First-principles data

PBEsol ΔSCF on r2SCAN+rVV10 geometries gives a C atom (in CH3Cl2HfO; bonded to 3 H and O) of the adsorbed product of the step O-HfCl3* + MeOH → O-HfCl2(OMe)* + HCl (earlier: HfCl4 binds at O-H and loses Cl as HCl) on (101) surface of α-cristobalite SiO2 with a single-silanol density of 4.9 nm⁻² (adsorbate coverage of 0.61 per nm²) (remark: its lab check passed, but had no case like this; the product may have lower forms) a core-level C 1s binding energy (from the vacuum level of the adsorbate-free surface, calibrated to one measured line) of 291.91 eV.
PBEsol ΔSCF on r2SCAN+rVV10 geometries predicts that a C atom (in C2H6N; bonded to 3 H and N; one of 2 alike) of reacted W(NtBu)2(NMe2)2 (split into C10H24N3W (on Ru) and C2H6N (on Ru)) on clean Ru(0001) (adsorbate coverage of 0.63 per nm²) (remark: its lab check passed, but had no case like this; other products may be lower) has a core-level C 1s binding energy (from the Fermi level, calibrated to one measured line) of 284.98 eV.